First-principles data

Compound  Case  Method  Remark  Result
SiH3CH3 adsorbed on Si-terminated CoSi2(111) precovered with 2.7 Me-amd per nm²  1.49 nm² cell, Me-amd: N,N'-dimethylacetamidinate  rev-vdW-DF2  the layer rearranges into a lower form than its reference; the layer has a lower arrangement that the search missed  d_C–H of the adsorbed species 1.10 Å; d_C–Si of the adsorbed species 1.88 Å; d_max(Si-H) within the adsorbate 1.50 Å
Ru(acac)3 adsorbed on Ru(0001) precovered with 3.1 C2H5 per nm²  1.59 nm² cell, acac: acetylacetonate  rev-vdW-DF2  -  d_C–H of the adsorbed species 1.15 Å
C2H6 on Al-terminated NiAl(100)  -  rev-vdW-DF2  -  d_C–H of the adsorbed species 1.10 Å; C-C bond length of the adsorbed species 1.52 Å